First-principles data

| crystal | space group | theory | D(E) averaged from about 0.4 eV below to about 0.4 eV above E_F [states/eV per atom] |
|---|---|---|---|
| Hf2Se3Te | P-3m1, trigonal | DFT (LDA) | 0.199 |